Computed values

| compound | symmetry | theory | result |
|---|---|---|---|
| CsNpO2(CO3) | P63/mmc, #194 | r²SCAN | nearest neighbours (C–O) 1.28 Å; nearest neighbours (Np–O) 1.82 Å; nearest neighbours (Cs–O) 3.20 Å |
| LiCr2TaO6 | R3, #146 | r2SCAN+U | nearest neighbours (Ta–O) 1.92 Å; nearest neighbours (Cr–O) 1.96 Å; nearest neighbours (Li–O) 2.01 Å |
| Hf2PdPt9 | P4/mmm, #123 | r²SCAN | nearest neighbours (Hf–Pt) 2.76 Å; nearest neighbours (Pt–Pt) 2.81 Å; nearest neighbours (Pd–Pt) 2.82 Å |
| AgMgAsO4 | I-4, #82 | r²SCAN | nearest neighbours (As–O) 1.69 Å; nearest neighbours (Mg–O) 1.95 Å; nearest neighbours (Ag–O) 2.40 Å |
| LaGdN2 | R-3m, #166 | r²SCAN | nearest neighbours (Gd–N) 2.53 Å; nearest neighbours (La–N) 2.61 Å |
| La2TiCo16 | R3m, #160 | r²SCAN | nearest neighbours (Co–Co) 2.38 Å; nearest neighbours (Ti–Co) 2.40 Å; nearest neighbours (La–Co) 3.03 Å |
| Tl2Cu(SeO3)2 | C2/m, #12 | r2SCAN+U+rVV10 | nearest neighbours (Se–O) 1.69 Å; nearest neighbours (Cu–O) 1.93 Å; nearest neighbours (Tl–O) 2.47 Å |
| RhPd2Pt | P63/mmc, #194 | r²SCAN | nearest neighbours (Rh–Pd) 2.72 Å; nearest neighbours (Pt–Pt) 2.74 Å |
| BaPdGa6 | P4/mmm | r²SCAN | nearest neighbours (Ga–Ga) 2.58 Å; nearest neighbours (Pd–Ga) 2.60 Å; nearest neighbours (Ba–Ga) 3.42 Å |
| C4H9Cl3Sn | P21/m, #11 | r2SCAN+rVV10 | nearest neighbours (C–H) 1.09 Å; nearest neighbours (C–C) 1.52 Å; nearest neighbours (Sn–C) 2.22 Å; nearest neighbours (Sn–Cl) 2.35 Å |
| KPbTbCl6 | P-31c, #163 | r2SCAN+rVV10 | nearest neighbours (Tb–Cl) 2.65 Å; nearest neighbours (Pb–Cl) 2.89 Å; nearest neighbours (K–Cl) 3.10 Å |
| Rh6Ga5Sn | Cmmm | r²SCAN | nearest neighbours (Rh–Ga) 2.59 Å; nearest neighbours (Rh–Sn) 2.69 Å |
| nickel cobalt oxide (NiCo2O4) | Imma, #74 | r2SCAN+U | nearest neighbours (Co–O) 1.91 Å; nearest neighbours (Ni–O) 1.93 Å |
| Ti5VC3 | Cmmm, #65 | r²SCAN | nearest neighbours (V–C) 2.04 Å; nearest neighbours (Ti–C) 2.09 Å |
| ordered SrMg2.5Zn1.5 | Cmc21, #36 | r²SCAN | nearest neighbours (Mg–Zn) 2.80 Å; nearest neighbours (Sr–Zn) 3.21 Å |
| In2Ga6Sn | P-3m1 | r²SCAN | nearest neighbours (Ga–Ga) 2.69 Å; nearest neighbours (Ga–Sn) 2.86 Å; nearest neighbours (In–Ga) 3.30 Å |